Computed values

Hf₂Zr₂CN₃ (R3̄m)
functional: PET-MAD-S 1.6 (machine-learned potential)
incompressibility: 204 GPa

ordered Mg₀.₂₅Cd₀.₇₅Po (P4̄3m)
functional: LAK
remark: doubtful: the gap is so narrow that the bands may be inverted
electron band mass: 0.02 m0

zinc blende beryllium sulfide (F4̄3m), +1.5% biaxial strain in the (111) plane
functional: WC
strain energy Es: 4.140 meV/atom
average in-plane normal stress (+ tensile, − compressive): 3.279 GPa
directional harmonic mean hole mass ⟨1/mh*⟩⁻¹: 0.477 m0

LaPtAlO₆ (P312)
functional: rev-vdW-DF2
remark: doubtful: it includes the strain energy of another functional's geometry
heat of formation: -2.13 eV per atom

MnIrCoAl (P4/nmm), +2.4% uniaxial strain along [001]
functional: PET-OMat-S (machine-learned potential)
strain energy Es: 2.955 meV/atom
axial stress under uniaxial loading (tensile positive): 2.894 GPa

Ir₂Co₅ (R3̄m), +2.25% biaxial strain in the (0001) plane
functional: GGA-PBEsol
a: 2.645 Å
lattice constant c: 42.12 Å
theoretical density: 13.26 g/cm3
mean nearest-neighbour (NN) spacing: 2.473 Å
shortest Co nearest-neighbour distance: 2.416 Å
maximum first-shell bond length around cobalt: 2.645 Å

ReFe (Pmma)
functional: PET-OMat-S (machine-learned potential)
heat of formation: -0.02 eV per atom

TaNbAs2 (Cm)
functional: revTPSS
remark: doubtful: it includes the strain energy of another functional's geometry
heat of formation: -0.43 eV per atom

Mg8TiSi3O16 (Pm)
functional: rigid-ion Morse (force field)
remark: without LO-TO splitting
highest optical phonon frequency at Γ: 899 1/cm

ScSbTe (P4/nmm)
functional: r²SCAN
atomic volume: 25.5 Å^3/atom

TiAuZn₂ (P4/mmm)
functional: HSE06
remark: doubtful: it includes the strain energy of another functional's geometry
heat of formation: -0.20 eV per atom

cubic potassium niobate, at 4 GPa
functional: HSE06
computed electronic band gap: 2.91 eV

Y2CoWO6 (R-3)
functional: vdW-DF-cx
DOS within ~0.2 eV of EF: 0.600 states/eV per atom
DOS spin polarization near EF: -14.85 %
largest local spin magnetic moment μ_spin: 1.951 μ_B

FePd₂Co₂Pt₄ (Cm)
functional: BEEF-vdW
remark: doubtful: it includes the strain energy of another functional's geometry
heat of formation: -0.07 eV per atom

Mn₄Al (I4/m)
functional: GGA-PBEsol
remark: doubtful
DOS within ~0.2 eV of EF: 1.331 states/eV per atom

MoSSe, nanosheet
functional: r²SCAN
mean 2D Young's modulus: 120.8 N/m

MgSb2O6 (C2/m)
functional: CHGNet 0.3.0+D3(BJ) (machine-learned potential)
arithmetic mean of the Voigt and Reuss shear moduli: 45.90 GPa
aggregate Young's modulus Y (VRH): 120.5 GPa
VRH Poisson's ratio: 0.313
vL (polycrystal): 5.605 km/s
aggregate shear-wave velocity VS: 2.926 km/s
Debye temperature from elastic constants: 419.7 K

CuGaC₄N₄ (P4̄3m)
functional: GGA-PBEsol
remark: doubtful
directional harmonic mean hole mass ⟨1/mh*⟩⁻¹: 4.497 m0

MgSc₂Se₂S₂ (C2)
functional: LDA
atomic volume: 25.3 Å^3/atom

SrMoSe4 (I41/amd)
functional: GGA-PBEsol
directional harmonic mean hole mass ⟨1/mh*⟩⁻¹: 1.332 m0

C₁₈H₁₀F₂N₂Te₄ (P1̄)
functional: r²SCAN+D3(BJ)
theoretical density: 2.973 g/cm3
mean nearest-neighbour (NN) spacing: 1.287 Å
a: 4.433 Å
unit-cell edge length b: 7.781 Å
lattice constant c: 13.47 Å
mean radius of the first coordination shell around the tellurium site: 2.117 Å

Rh₄AuMg₃ (I4/mmm)
functional: LDA
remark: doubtful: it includes the strain energy of another functional's geometry
energy per atom referenced to the P4/mmm atomic arrangement: -25.48 meV/atom

ordered HgGeP₀.₅As₁.₅ (C2), +0.5% biaxial strain in the (001) plane
functional: r²SCAN
strain energy Es: 0.407 meV/atom
average in-plane normal stress (+ tensile, − compressive): 0.617 GPa

BeAg₂PbS₄ (I4̄2m)
functional: GGA-PBEsol
remark: without LO-TO splitting
highest optical phonon frequency at Γ: 564 1/cm